Relaxed structures from a DFT study of interstitial H near the interface of amorphous SiO2 on β-Ga2O3(010)

They can include metastable forms and reference structures, such as a clean host or a free molecule. Learned potentials proposed many of the starting structures, and made any amorphous part.

A periodic cell (Ga64HO176Si40, net moment 1 μB), relaxed in HSE06:
281
Lattice="12.2476 0 0 -2.7362 11.2917 0 0 0 24.9266" pbc="T T T"
O 1.169 3.157 0.213
O 8.73 5.171 0.303
Ga 6.668 5.066 0.394
O 9.947 2.742 0.466
Ga 9.773 6.749 0.486
O 7.689 10.536 0.53
O 5.145 4.088 0.617
Ga 0.087 4.547 0.66
O 4.701 7.154 0.793
O 8.408 8.085 0.776
O 3.96 9.734 0.782
Ga 4.155 0.801 0.908
O 6.115 1.371 0.872
Ga 2.778 6.248 0.906
O 2.214 0.688 1.041
O 0.55 8.897 0.976
Ga 5.598 10.361 1.011
Ga -2.17 11.238 1.021
O 0.887 6.084 1.086
O -1.57 6.852 2.078
Ga 4.407 3.831 2.248
O 6.809 5.769 2.179
Ga 0.401 7.505 2.18
Ga 2.922 9.454 2.215
O -2.232 9.804 2.199
O -0.012 1.183 2.333
O -0.791 4.095 2.258
O 3.784 2.106 2.376
O 7.823 3.184 2.397
Ga 9.716 3.374 2.445
O 3.158 5.146 2.391
Ga 5.662 7.206 2.354
O 2.441 7.646 2.376
O 6.356 8.946 2.361
O 1.822 10.918 2.422
O 8.381 0.176 2.533
Ga 7.104 1.493 2.462
Ga 1.865 1.774 2.499
Ga 8.281 9.079 2.5
Ga 7.207 4.549 3.729
O 9.196 4.813 3.749
Ga 9.853 6.551 3.712
Ga -1.083 9.926 3.715
Ga 11.225 0.88 3.811
O 5.39 3.953 3.82
Ga 0.271 4.313 3.775
O 0.051 8.504 3.773
O 3.954 9.613 3.835
O 2.282 0.391 3.903
O 9.989 2.226 3.874
O 1.528 2.972 3.865
O 0.887 6.034 3.909
Ga 2.869 6.333 3.881
O 4.738 6.928 3.888
O 8.569 7.866 3.86
O 7.835 10.426 3.891
Ga 4.308 0.647 3.961
O 6.115 1.281 3.969
Ga 5.779 10.185 3.956
O -0.714 4.026 5.307
O 6.978 5.673 5.31
O -1.466 6.718 5.292
Ga 0.382 7.32 5.336
O -2.051 9.693 5.298
O -0.044 1.079 5.361
Ga 1.785 1.698 5.368
O 3.763 1.972 5.388
O 7.741 3.172 5.365
Ga 9.703 3.425 5.378
Ga 4.393 3.745 5.38
O 3.178 5.119 5.384
Ga 5.757 7.037 5.408
O 2.365 7.613 5.384
O 6.341 8.824 5.379
Ga 8.35 9.088 5.387
Ga 2.983 9.366 5.367
O 1.739 10.717 5.443
O 8.328 0.041 5.469
Ga 7.134 1.428 5.482
O 9.962 2.177 6.831
O 1.542 2.864 6.845
Ga 0.318 4.226 6.811
Ga 7.21 4.476 6.842
O 9.213 4.714 6.815
Ga 9.782 6.486 6.824
O 8.58 7.873 6.836
Ga -1.054 9.848 6.849
O 2.291 0.338 6.906
Ga 11.197 0.84 6.875
O 5.366 3.893 6.945
O 0.904 5.975 6.889
Ga 2.917 6.25 6.922
O 4.778 6.844 6.943
O 0.117 8.449 6.892
O 3.952 9.541 6.928
Ga 5.803 10.101 6.926
O 7.836 10.379 6.886
Ga 4.264 0.594 6.968
O 6.079 1.177 6.963
Ga 1.779 1.661 8.306
O 7.733 3.062 8.331
Ga 9.735 3.312 8.327
O -0.682 3.935 8.314
Ga 8.338 9.061 8.342
O 8.302 0.021 8.435
O -0.021 0.968 8.395
O 3.15 5.064 8.433
O 7.087 5.657 8.365
O -1.496 6.614 8.386
Ga 0.355 7.216 8.42
O 2.341 7.568 8.407
O 6.327 8.799 8.401
O -2.055 9.613 8.383
Ga 7.046 1.352 8.511
O 3.753 1.959 8.481
Ga 5.816 6.985 8.48
Ga 2.944 9.327 8.462
O 1.719 10.702 8.516
Ga 4.435 3.756 8.581
O 9.312 4.55 9.747
O 10.089 2.082 9.839
O 1.431 2.742 9.818
Ga 0.278 4.159 9.841
O 8.518 7.786 9.76
Ga 11.26 0.725 9.945
Ga 7.354 4.344 9.862
O 0.895 5.874 9.913
Ga 2.886 6.274 9.939
Ga 9.71 6.371 9.883
Ga -1.085 9.684 9.944
Ga 5.79 10.116 9.867
O 7.814 10.338 9.873
O 2.263 0.166 9.985
Ga 4.194 0.65 10.011
O 6.01 1.18 10.031
O 5.512 4.099 10.049
O 4.779 6.866 9.972
O -0.077 8.197 10.019
O 3.939 9.586 9.981
O 7.852 3.083 11.222
Ga 1.754 1.621 11.272
Ga 9.721 3.187 11.299
O 3.482 5.041 11.319
Ga 5.295 5.734 11.342
O 2.381 7.54 11.303
Ga 8.124 8.74 11.296
O 3.59 1.854 11.426
O -0.65 3.809 11.424
O 7.224 5.7 11.377
O 9.901 9.567 11.393
O 8.146 0.118 11.502
O 6.306 9.159 11.512
O 0.053 0.804 11.598
Ga 6.978 1.551 11.577
Ga 0.591 7.149 11.635
Ga 3.068 9.187 11.583
O 9.841 6.143 11.687
O 1.615 10.373 11.81
Ga 3.439 3.504 12.184
O 1.633 3.149 12.549
Si 8.404 6.226 12.461
Si -2.257 10.752 12.495
Si 5.556 10.17 12.584
O -0.032 8.489 12.719
Si 0.293 4.125 12.771
O 0.597 5.671 12.752
O 8.129 7.754 12.82
O 9.811 2.329 12.9
O -0.715 11.054 12.87
O 5.901 1.572 13.004
O 4.152 9.548 12.983
Si 0.542 9.943 12.982
O 5.067 6.271 13.096
O 4.587 3.774 13.728
O 9.028 10.436 13.705
O 8.488 5.281 13.761
O 6.43 10.648 13.829
O -0.392 3.483 14.078
Si 5.721 2.567 14.208
Si 10.523 2.58 14.304
Si 4.542 5.422 14.313
O 1.05 10.012 14.516
O 7.071 3.292 14.611
Si 7.786 10.894 14.657
O 3.006 5.581 14.825
O 10.805 1.143 15.014
Si 8.289 4.275 14.994
O 9.592 3.413 15.319
O 5.055 1.846 15.464
O 5.537 5.487 15.553
O 1.295 7.545 15.629
Si 1.252 9.165 15.873
O 7.696 9.976 15.963
Si 2.341 6.381 16.086
O 7.946 5.042 16.364
O 7.051 7.464 16.389
O 2.668 9.605 16.509
Si 6.643 5.941 16.635
O 5.191 9.298 16.608
O 3.606 7.158 16.749
Si 6.754 8.98 16.808
Si 4.631 2.067 16.988
O 0.144 9.554 16.988
O 3.107 1.565 17.104
O 1.648 5.33 17.135
Si 3.818 8.709 17.184
O 4.721 3.629 17.412
O 5.577 1.243 18.007
O 6.128 5.667 18.149
O 0.816 1.94 18.352
O 10.539 2.159 18.384
O 7.015 9.112 18.377
Si 2.337 1.465 18.516
O 7.984 2.066 18.513
O 8.81 10.999 18.482
Si -0.015 9.748 18.589
Si 5.296 4.411 18.722
Si 1.099 5.547 18.666
O -0.506 5.424 18.771
O 3.703 8.691 18.802
Si 11.744 1.25 18.935
O 1.583 7.045 18.974
O -1.161 8.719 19.038
O -0.452 11.237 19
Si 6.533 1.82 19.18
Si 9.281 2.703 19.225
O 9.415 4.304 19.347
O 1.337 9.526 19.445
Si 7.871 10.007 19.373
O 3.101 2.411 19.578
O 6.099 3.326 19.613
Si 2.36 8.291 19.622
O 4.118 4.895 19.705
O 1.628 4.539 19.829
Si 10.566 5.303 19.878
O 9.841 6.708 20.107
Si 3.014 3.861 20.302
Si 10.15 8.269 20.255
O 8.75 9.03 20.278
O 6.473 0.825 20.436
O 6.927 10.862 20.363
O 11.67 1.204 20.569
O 9.274 2.133 20.74
O 2.664 7.913 21.141
Si 10.181 0.874 21.201
O -1.026 4.877 21.314
O -1.388 8.626 21.655
Si 5.791 0.488 21.865
O 4.302 1.115 21.89
O 3.267 3.57 21.883
O 3.211 10.211 22.144
Si 2.904 8.675 22.541
O 10.088 0.627 22.744
Si 3.492 2.206 22.771
O -0.182 2.924 22.843
Si 11.084 4.202 22.757
O 9.516 3.752 22.938
O 6.593 1.279 23.014
O 2.025 1.599 23.081
O 4.167 7.893 23.199
Si -1.831 8.754 23.188
O 1.573 8.56 23.449
O 8.869 9.32 23.365
Si 0.788 2.181 23.908
O 10.432 7.328 23.881
O -0.831 9.788 23.918
O 6.335 6.263 23.962
O -0.967 4.97 24.169
Si 5.317 7.478 24.231
O 4.177 2.37 24.271
O 6.281 8.846 24.288
H 2.943 5.822 24.364
O 1.506 10.937 24.442
O -0.114 0.921 24.5
Ga 10.224 0.978 24.48
Si 7.049 1.593 24.485
O 7.507 3.188 24.463
Si 9.044 3.759 24.463
Si 0.724 9.543 24.457
Si 7.847 9.135 24.573
O 8.366 0.68 24.827

A periodic cell (Ga128HO352Si80, charge +1), relaxed in HSE06:
561
Lattice="9.5114 11.2917 0 -14.9839 11.2917 0 0 0 24.9266" pbc="T T T"
O 1.218 3.108 0.108
O -1.516 14.397 0.105
H 3.196 10.217 0.223
O -3.489 5.146 0.341
O -2.31 2.734 0.432
O -5.04 14.038 0.435
O -6.218 16.439 0.358
Ga -5.526 5.11 0.532
Ga -2.476 6.753 0.502
O -4.635 10.515 0.52
O 7.644 10.527 0.537
Ga -8.237 16.372 0.536
Ga -5.204 18.048 0.489
Ga 0.21 4.533 0.567
Ga -2.509 15.84 0.568
Ga -10.876 12.201 0.679
Ga 1.363 12.233 0.697
O -7.632 7.045 0.779
O 4.566 7.126 0.785
O -3.845 8.08 0.784
O -8.226 9.634 0.801
O 3.859 9.749 0.816
O 3.383 12.639 0.821
O -8.872 12.682 0.835
O 2.539 15.433 0.777
O -9.795 15.58 0.768
O -6.588 19.383 0.787
O 1.127 6.084 0.897
O -1.605 17.396 0.889
O 0.539 8.753 0.99
Ga -6.651 10.415 0.996
Ga 5.624 10.383 0.987
Ga -14.406 11.24 1.015
Ga -2.172 11.248 1.027
O -0.509 11.939 1.024
O -12.768 11.97 1.026
O -2.279 20.071 0.963
Ga 2.887 6.377 1.219
Ga 0.151 17.73 1.206
O -1.512 6.814 2.077
O -4.251 18.119 2.061
O -0.724 4.136 2.169
Ga 0.391 7.412 2.231
Ga -9.314 9.568 2.225
O -2.235 9.808 2.19
O -3.446 15.435 2.166
Ga -2.326 18.753 2.213
O -4.984 21.106 2.196
O 0.002 1.2 2.314
O -5.329 5.905 2.275
O 6.276 8.96 2.307
O -2.721 12.495 2.325
O 1.046 13.428 2.347
Ga -10.523 15.124 2.304
Ga 1.72 15.143 2.302
O -8.051 17.193 2.276
Ga -2.499 3.421 2.399
Ga -6.581 7.234 2.397
Ga 5.667 7.198 2.399
O -5.901 8.954 2.362
Ga 2.81 9.513 2.38
O -10.448 10.966 2.357
O 1.774 10.965 2.408
Ga -7.883 12.847 2.415
Ga 4.343 12.853 2.416
O -11.198 13.424 2.365
O -7.148 14.54 2.372
O 5.102 14.527 2.377
Ga -5.227 14.724 2.391
O 3.163 5.138 2.527
O -9.814 7.746 2.482
O 2.443 7.698 2.506
Ga -3.978 9.094 2.499
O -6.617 11.509 2.514
O 5.562 11.465 2.499
Ga -13.09 13.065 2.482
Ga -0.841 13.061 2.484
O 0.441 16.459 2.496
Ga -6.726 20.398 2.487
Ga 0.275 4.307 3.739
O -3.009 4.831 3.736
Ga -2.378 6.574 3.725
Ga -1.081 9.943 3.713
Ga -2.451 15.612 3.737
O -5.738 16.131 3.732
Ga -5.117 17.88 3.706
Ga -3.821 21.237 3.707
Ga -1.011 0.904 3.785
O -2.234 2.265 3.827
O 1.53 2.981 3.848
Ga -5.014 4.587 3.763
O 0.863 6.064 3.831
O 0.052 8.517 3.783
O -8.28 9.657 3.838
O 7.795 10.455 3.844
Ga -3.749 12.202 3.793
O -4.955 13.575 3.824
O -1.197 14.278 3.846
Ga -7.737 15.868 3.773
O -1.861 17.365 3.828
O -6.406 19.196 3.844
O -2.706 19.805 3.783
O 4.732 6.943 3.926
O -7.516 6.953 3.922
O -3.639 7.902 3.861
O 3.946 9.63 3.866
Ga -6.461 10.23 3.948
O -4.417 10.457 3.869
O -12.704 11.698 3.892
O -0.458 11.702 3.9
Ga -10.671 11.976 3.891
Ga 1.563 11.992 3.933
O -8.86 12.617 3.931
O 3.379 12.612 3.937
O -9.565 15.295 3.884
O 2.676 15.289 3.885
Ga 2.878 6.324 4.025
Ga 5.77 10.23 3.96
Ga 0.14 17.641 4.004
O -0.048 1.093 5.341
O -0.698 4.053 5.28
O -5.237 5.712 5.34
O -1.456 6.736 5.305
O -2.045 9.719 5.3
O -2.781 12.393 5.348
O -7.221 14.496 5.341
O 5.019 14.495 5.345
O -3.424 15.353 5.279
O -7.967 17.003 5.344
O -4.203 18.037 5.293
Ga -2.37 18.654 5.347
O -4.799 21.013 5.291
Ga -2.529 3.447 5.359
Ga -6.468 7.066 5.437
Ga 5.781 7.057 5.442
Ga 0.367 7.359 5.36
O -9.896 7.64 5.401
O 2.351 7.631 5.41
O 6.341 8.849 5.36
O -5.894 8.85 5.371
Ga -3.889 9.115 5.393
Ga -9.265 9.4 5.358
Ga 2.971 9.392 5.411
O -10.502 10.752 5.4
O 1.744 10.75 5.427
Ga -7.846 12.75 5.449
Ga -13.195 13.001 5.355
Ga -0.955 13.013 5.359
O -11.217 13.282 5.375
O 1.027 13.289 5.379
Ga -5.255 14.746 5.356
Ga -10.577 15.041 5.42
Ga 1.662 15.057 5.422
O 0.422 16.416 5.446
Ga -6.633 20.399 5.388
O 3.162 5.112 5.46
O -6.644 11.368 5.46
O 5.58 11.363 5.463
Ga 4.389 12.758 5.459
O -2.276 2.201 6.81
O 1.54 2.877 6.83
Ga 0.322 4.242 6.799
O -3.021 4.731 6.807
Ga -2.469 6.505 6.837
O -3.663 7.896 6.837
O -5.006 13.499 6.809
O -1.191 14.176 6.837
Ga -2.411 15.541 6.801
O -5.754 16.024 6.806
Ga -5.206 17.798 6.827
O -6.409 19.186 6.833
Ga -3.8 21.166 6.847
Ga -1.047 0.858 6.861
Ga -5.022 4.497 6.862
O 0.902 5.996 6.882
O 0.123 8.479 6.906
O -8.291 9.556 6.915
O 3.959 9.552 6.944
Ga -1.056 9.876 6.858
Ga -6.441 10.126 6.919
Ga 5.808 10.129 6.93
O -4.409 10.4 6.877
O 7.829 10.4 6.867
O -12.691 11.648 6.888
O -0.441 11.652 6.898
Ga -10.713 11.903 6.932
Ga -3.783 12.151 6.866
O -8.898 12.498 6.932
O 3.344 12.495 6.943
Ga -7.753 15.784 6.864
O -1.836 17.295 6.878
O -2.623 19.771 6.897
Ga 2.92 6.26 6.993
O -7.464 6.856 6.96
O 4.783 6.856 6.963
Ga 1.529 11.906 6.961
O -9.602 15.209 6.973
O 2.642 15.208 6.972
Ga 0.182 17.564 6.979
Ga -2.502 3.325 8.321
O -0.673 3.953 8.303
Ga -3.912 9.079 8.35
Ga -13.2 12.968 8.295
Ga -0.956 12.973 8.301
O -7.238 14.371 8.318
O 5.007 14.372 8.32
Ga -5.234 14.618 8.321
O -3.407 15.246 8.305
Ga -6.649 20.369 8.348
O -0.016 0.98 8.377
O -5.147 5.677 8.38
O -1.493 6.631 8.393
Ga 0.354 7.231 8.435
O -9.904 7.582 8.413
O 2.346 7.577 8.421
O -5.921 8.814 8.394
O 6.326 8.814 8.395
O -2.056 9.627 8.386
O -6.684 11.327 8.423
O 5.562 11.33 8.429
O -2.751 12.273 8.382
O -7.881 16.968 8.381
O -4.233 17.926 8.385
Ga -2.385 18.527 8.427
O -4.798 20.92 8.379
O 3.152 5.066 8.472
Ga -6.423 7 8.502
Ga 5.827 6.998 8.505
Ga -9.298 9.345 8.453
Ga 2.947 9.34 8.481
O -10.518 10.724 8.485
O 1.728 10.719 8.505
Ga -7.936 12.661 8.487
Ga 4.31 12.664 8.496
O -11.226 13.268 8.467
O 1.021 13.267 8.474
O 0.413 16.363 8.462
Ga -10.536 15.054 8.608
Ga 1.707 15.06 8.607
O -2.924 4.559 9.744
O -5.659 15.85 9.744
O -2.145 2.092 9.824
O 1.431 2.748 9.809
Ga 0.279 4.166 9.839
O -3.731 7.794 9.76
O -4.882 13.382 9.824
O -1.304 14.041 9.817
Ga -2.458 15.459 9.843
O -6.469 19.086 9.759
Ga -4.877 4.357 9.874
O 0.895 5.883 9.918
Ga -2.537 6.38 9.89
Ga -1.084 9.693 9.949
Ga -6.456 10.134 9.864
Ga 5.796 10.137 9.87
O -4.436 10.352 9.857
O 7.812 10.354 9.853
Ga -3.715 12.023 9.936
Ga 8.535 12.025 9.933
Ga -7.61 15.646 9.874
O -1.845 17.177 9.916
Ga -5.273 17.672 9.884
Ga -3.821 20.986 9.94
Ga 2.892 6.272 9.982
O -7.462 6.868 9.99
O 4.788 6.867 9.994
O -0.066 8.213 10.021
O -8.309 9.592 9.975
O 3.944 9.591 9.992
O -12.716 11.466 9.966
O -0.469 11.465 9.976
Ga -10.786 11.959 9.983
Ga 1.46 11.956 10.002
O -8.968 12.485 10.009
O 3.278 12.483 10.016
Ga 0.153 17.568 9.972
O -2.804 19.507 10.014
O -9.453 15.397 10.064
O 2.792 15.398 10.063
O -7.115 14.369 11.214
O 5.134 14.371 11.214
Ga -2.512 3.176 11.302
O 3.497 5.038 11.339
O -9.87 7.542 11.315
O 2.378 7.542 11.322
Ga -4.122 8.735 11.305
Ga -13.223 12.915 11.262
Ga -0.98 12.913 11.269
Ga -5.249 14.463 11.303
O 0.756 16.332 11.332
Ga -6.853 20.024 11.308
O -0.644 3.808 11.423
Ga -6.939 5.734 11.36
O -5.007 5.701 11.386
O -2.354 9.574 11.387
O 0.858 13.15 11.415
O -11.386 13.15 11.407
O -3.384 15.098 11.425
Ga -9.67 17.022 11.362
O -7.739 16.992 11.387
O -5.088 20.867 11.382
O -5.935 9.16 11.502
O 6.319 9.164 11.507
O -6.832 11.406 11.486
O 5.417 11.408 11.488
O 0.059 0.807 11.587
Ga 0.584 7.146 11.646
Ga -9.182 9.192 11.579
Ga 3.067 9.191 11.595
O -2.683 12.098 11.592
Ga -8 12.84 11.56
Ga 4.251 12.842 11.564
Ga -2.152 18.436 11.642
O -2.395 6.155 11.692
O -5.127 17.455 11.687
O -10.637 10.363 11.809
O 1.611 10.364 11.816
Ga -11.535 14.787 12.197
Ga 0.707 14.791 12.193
O 1.64 3.143 12.542
Si -3.829 6.227 12.474
Si -2.262 10.756 12.494
O -1.099 14.435 12.546
Si -6.558 17.518 12.473
Si -4.992 22.048 12.49
Si -6.687 10.168 12.575
Si 5.564 10.172 12.579
O -0.061 8.487 12.707
O -2.794 19.777 12.706
Si 0.299 4.117 12.773
O 0.602 5.663 12.754
O -4.116 7.754 12.83
Si -2.441 15.408 12.776
O -2.136 16.954 12.753
O -6.849 19.044 12.833
O -2.42 2.31 12.898
O -12.96 11.055 12.86
O -0.718 11.057 12.862
O -5.159 13.595 12.898
O -8.09 9.546 12.973
O 4.164 9.549 12.983
Si -11.712 9.932 12.977
Si 0.529 9.934 12.98
O -9.073 12.845 12.986
O 3.174 12.845 12.986
O -7.155 6.25 13.117
O 5.097 6.247 13.118
O -3.218 10.428 13.705
O -10.383 15.038 13.73
O 1.862 15.04 13.723
O -5.951 21.724 13.7
O -3.739 5.281 13.771
O -5.814 10.647 13.818
O 6.438 10.66 13.818
O -6.464 16.567 13.767
O -0.383 3.467 14.077
O -3.123 14.755 14.078
Si -9.243 13.833 14.199
Si 3.002 13.836 14.195
Si -1.715 2.561 14.306
Si -4.454 13.848 14.307
Si -10.429 16.682 14.323
Si 1.815 16.681 14.32
O -11.203 9.977 14.51
O 1.029 9.978 14.515
O -7.898 14.576 14.579
O 4.352 14.57 14.579
Si -4.463 10.873 14.661
Si 7.791 10.879 14.657
O 3.006 5.532 14.797
O 0.272 16.833 14.805
O -1.435 1.126 15.023
Si -3.95 4.26 14.993
O -4.178 12.413 15.024
Si -6.684 15.552 14.993
O -2.647 3.398 15.316
O -5.385 14.685 15.318
O 2.35 13.103 15.448
O -9.891 13.097 15.453
O -6.719 5.432 15.573
O 1.281 7.486 15.589
O -9.454 16.746 15.577
O -1.442 18.785 15.602
Si -11.006 9.11 15.857
Si 1.227 9.101 15.854
O 7.682 9.932 15.941
O -4.567 9.933 15.951
Si 2.323 6.32 16.055
Si -0.397 17.623 16.069
O -4.305 5.004 16.372
O -5.219 7.416 16.399
O -7.038 16.299 16.369
O -7.929 18.712 16.443
O 5.16 9.23 16.52
O 2.637 9.548 16.498
O -9.597 9.556 16.504
O -7.071 9.261 16.6
Si -5.615 5.891 16.655
O -8.649 7.113 16.736
O 3.58 7.1 16.727
Si -8.345 17.186 16.665
Si -5.509 8.939 16.801
Si 6.722 8.949 16.783
O -12.125 9.472 16.967
O 0.113 9.457 16.972
Si -10.336 13.29 16.977
Si 1.909 13.294 16.973
O 1.634 5.258 17.093
Si 3.802 8.652 17.142
O -11.857 12.766 17.064
O 0.391 12.764 17.062
O -1.082 16.56 17.109
Si -8.442 8.664 17.175
O -10.26 14.848 17.415
O 1.983 14.85 17.418
O -9.389 12.46 17.99
O 2.863 12.464 17.979
O -6.13 5.598 18.166
O -8.862 16.883 18.172
O 0.823 1.864 18.31
O -1.909 13.152 18.313
O -1.695 2.118 18.384
O -5.248 9.069 18.37
O 6.902 9.155 18.354
O -4.435 13.384 18.381
O -3.428 10.929 18.474
O 8.796 10.944 18.477
Si -12.639 12.673 18.471
Si -0.388 12.67 18.47
O -6.985 13.269 18.531
O 5.268 13.276 18.523
Si 1.105 5.457 18.636
Si -12.287 9.666 18.567
Si -0.028 9.663 18.572
Si -1.623 16.749 18.648
O -0.505 5.378 18.74
Si -9.69 15.617 18.736
Si 2.558 15.623 18.734
O -3.232 16.654 18.74
O -8.556 8.64 18.793
O 3.709 8.635 18.765
Si -0.494 1.195 18.921
Si -3.226 12.474 18.919
O 1.611 6.947 18.952
O -1.179 8.651 19.042
O -12.711 11.159 18.966
O -0.449 11.156 18.97
O -1.125 18.235 18.982
O -3.939 19.946 19.01
Si -2.957 2.658 19.223
Si -8.444 13.022 19.18
Si 3.807 13.03 19.167
Si -5.692 13.932 19.224
O -2.831 4.26 19.33
O -5.559 15.534 19.325
O -10.944 9.426 19.43
O 1.328 9.43 19.422
Si -4.383 9.955 19.366
Si 7.827 9.97 19.354
O -11.867 13.61 19.526
O 0.391 13.604 19.524
Si -9.894 8.216 19.61
Si 2.369 8.21 19.575
O -8.877 14.528 19.613
O 3.376 14.533 19.607
O -10.867 16.086 19.729
O 1.385 16.084 19.734
O 1.627 4.432 19.785
O -1.105 15.714 19.792
Si -4.406 16.537 19.846
Si -1.673 5.257 19.853
O -2.41 6.652 20.118
O -5.15 17.93 20.088
Si -4.886 19.499 20.216
O -6.31 20.214 20.209
Si 3.005 3.743 20.294
Si -2.117 8.216 20.261
O -3.521 8.969 20.282
O -5.319 10.825 20.349
Si 0.275 15.029 20.291
O 6.926 10.83 20.378
O -8.516 12.01 20.424
O 3.726 12.014 20.412
O -0.561 1.153 20.558
O -3.292 12.431 20.555
O 6.561 13.405 20.749
O -5.679 13.394 20.754
O 2.684 7.836 21.101
O -9.583 7.859 21.135
Si -4.784 12.119 21.189
Si 7.461 12.136 21.195
O -0.984 4.84 21.276
O -3.727 16.133 21.277
O -4.206 19.901 21.622
O -1.405 8.591 21.66
Si 3.029 11.679 21.831
O -10.732 12.233 21.837
O 1.5 12.183 21.842
Si -9.217 11.69 21.851
O -11.761 14.699 21.863
O 0.5 14.677 21.858
O -9.006 10.129 22.195
O 3.255 10.115 22.18
Si -9.375 8.6 22.546
Si 2.907 8.575 22.501
Si -1.136 4.206 22.733
O -4.888 11.848 22.73
O 7.342 11.882 22.738
Si 0.689 13.283 22.745
Si -3.878 15.507 22.739
O -0.256 2.859 22.832
Si -11.541 13.309 22.764
O -3.006 14.152 22.835
O -2.721 3.843 22.931
O -5.463 15.141 22.942
O -8.432 12.546 22.974
O 3.804 12.512 22.975
O -13.062 12.742 22.96
O -0.835 12.735 22.95
O -8.15 7.75 23.239
O 4.148 7.761 23.203
Si -1.799 8.752 23.198
Si -4.629 20.014 23.157
O -10.708 8.44 23.448
O -3.337 9.338 23.415
O -6.181 20.595 23.357
O 1.614 8.424 23.461
Si 0.772 2.11 23.835
Si -1.978 13.404 23.834
O -4.662 18.573 23.826
O -1.79 7.337 23.918
O -0.726 9.756 23.888
O -3.598 21.003 23.904
O -5.872 6.248 24.039
O -0.848 5.006 24.109
O -3.569 16.309 24.108
O -8.569 17.593 24.085
Si -6.929 7.431 24.212
Si 5.318 7.434 24.234
O -10.905 13.505 24.204
O 1.331 13.451 24.186
O -5.977 8.791 24.251
Si -3.223 3.753 24.436
O 6.198 8.857 24.371
Ga -4.783 12.267 24.449
Si -7.968 12.902 24.43
Si 4.292 12.888 24.42
O 4.78 14.449 24.39
O -7.49 14.488 24.416
Si -5.961 15.049 24.447
O -0.141 0.886 24.503
Si -11.556 9.437 24.458
Si 0.772 9.405 24.486
O -10.716 10.774 24.48
O -2.884 12.181 24.514
Ga 7.478 12.275 24.458
Si -4.417 9.117 24.568
O 1.726 10.697 24.608
Si -7.174 20.415 24.583
O 5.597 11.931 24.772
O -6.642 11.99 24.784
